wurtzite GaN (P63mc), Cu on Ga's site, charge -1, spin 1/2, about Cs symmetry, nucleus: Ga with 4 N at 1.92 to 1.97 Å, 3.14 Å from the atom with the most spin, mean of 2 alike | PBEsol on HSE06 geometries (remark: not a gapped ground state in this method; the isotropic part lacks core polarization) | isotropic hf interaction constant a of ⁶⁹Ga: -22.9 MHz | b(⁶⁹Ga) (axial hf term, A∥ = a + 2b): 0.71 MHz
zincblende gallium(III) arsenide, gallium antisite on the arsenic site, charge +1, spin 3/2, about Td symmetry, nucleus: Ga with 3 As at 2.44 Å and 1 Ga at 2.56 Å, 2.56 Å from the atom with the most spin, mean of 4 alike | DD-PBE0 on HSE06 geometries (remark: the ground state is unsure; the isotropic part lacks core polarization) | isotropic hf interaction constant a of ⁶⁹Ga: 59.4 MHz | b(⁶⁹Ga) (axial hf term, A∥ = a + 2b): 19.0 MHz
zinc-blende GaP (F-43m), interstitial H, charge 0, spin 1/2, about C3v symmetry, nucleus: Ga with 4 P at 2.35 to 2.38 Å and 1 H at 2.53 Å, 3.9 Å from the atom with the most spin, mean of 3 alike | DFT-HSE06 (remark: this charge is never the stable one; the isotropic part lacks core polarization) | isotropic hf interaction constant a of ⁶⁹Ga: 241 MHz | b(⁶⁹Ga) (axial hf term, A∥ = a + 2b): 8.33 MHz
IGZO (P2/m, no. 10), lithium on the zinc site complexed with nitrogen on the oxygen site, Ga and Zn ordered in rows, charge +1, spin 1/2, on the O site with 2 Ga and 2 Zn at a mean 2.03 Å, about C1 symmetry, nucleus: Ga with 4 O at 1.87 to 2.06 Å and 1 N at 2.10 Å, 2.1 Å from the atom with the most spin | r2SCAN on HSE06 geometries (remark: this charge is never the stable one; the isotropic part lacks core polarization; in a test radical the isotropic part was over 25% off the all-electron value) | isotropic hf interaction constant a of ⁶⁹Ga: -12.3 MHz | b(⁶⁹Ga) (axial hf term, A∥ = a + 2b): 7.42 MHz